Calculated properties

[r2SCAN meta-GGA] La17Sn6ReO36 (space group P1), (001) surface: surface energy per unit area = 0.59 J m-2
[r2SCAN+rVV10] RuY2O6 (space group P2_1/c), (10-2) surface: surface energy per unit area = 0.79 J m-2
[r2SCAN meta-GGA] barium ferroniobate (space group Fm-3m), (110) surface (remark: may be polar): surface energy per unit area = 2.55 J m-2
[r2SCAN meta-GGA] elemental ruthenium (space group Fm-3m), (331) surface: surface energy per unit area = 2.95 J m-2
[r2SCAN+rVV10] C6O3N6 (space group P2_1), (11-2) surface: surface energy per unit area = 0.16 J m-2
[r2SCAN meta-GGA] Al4GaAs5 (space group Imm2), (152) surface: surface energy per unit area = 0.83 J m-2
[r2SCAN meta-GGA] cadmium orthoborate (space group P-1), (111) surface: surface energy per unit area = 0.75 J m-2
[r2SCAN meta-GGA] BiNi2Tb5 (space group I4/mcm), (001) surface, no spin: surface energy per unit area = 0.79 J m-2
[r2SCAN meta-GGA] Al12Sr7BaO24Se2 (space group R3m), (11-20) surface: surface energy per unit area = 1.21 J m-2
[r2SCAN+rVV10] α-GeTe (space group R3m), (11-20) surface: surface energy per unit area = 0.47 J m-2
[r2SCAN meta-GGA] Al2Cu2Te3S (space group C2), (110) surface: surface energy per unit area = 0.39 J m-2
[r2SCAN meta-GGA] Ti8Al7MnN16 (space group P-1), (312) surface: surface energy per unit area = 1.43 J m-2
[r2SCAN meta-GGA] SrLi2GeS4 (space group I-42m), (110) surface: surface energy per unit area = 0.57 J m-2
[r2SCAN meta-GGA] Re2MoTi3 (space group Cmmm), (110) surface: surface energy per unit area = 2.64 J m-2
[r2SCAN meta-GGA] SrPd2Zn3 (space group P6/mmm), (11-20) surface: surface energy per unit area = 1.00 J m-2
[r2SCAN meta-GGA] TiScN2 (space group P4/mmm), (001) surface: surface energy per unit area = 1.47 J m-2